According to LDA (VWN), cubic Au1 Nb1 O6 Sr2 in Fm$\bar{3}$m has a calculated band-gap energy of 0.00 eV. At the MS2 level, rock salt lead(II) telluride in Fm$\bar{3}$m shows a calculated band-gap energy of 0.85 eV. As measured, it has a band gap of 0.31 eV (rock salt, 300 K). At the PBEsol level, tetragonal Ga1 Na1 Te2 in I4/mcm (fixed NaInTe$_2$ cell) shows a calculated band-gap energy of 0.20 eV. According to RPBE, orthorhombic Si1 Ta2 Zn1 in Pmmm has a calculated band-gap energy of 0.00 eV. At the PBE level, CrFeB2 in I41md (+2% uniaxial strain along [110], other dimensions held) shows a calculated band-gap energy of 0.00 eV. At the HSE06@PBE level, orthorhombic hafnium orthosilicate in Cmmm (biaxially strained by +1.2% in the (100) plane) shows a calculated band-gap energy of 3.75 eV. Measurements on unstrained HfSiO4 (amorphous) find a band gap of 6.0 eV. At the LDA level, monoclinic Mo3 S4 Se4 W1 in Cm (under uniaxial strain of +4.5% in the [001] direction) shows a calculated band-gap energy of 0.57 eV. According to GW (G₀W₀@PBE), tetragonal magnesium metatitanate in P4mm has a calculated band-gap energy of 4.56 eV. As measured, MgTiO3 (geikielite, R-3) has a band gap of 3.7 eV.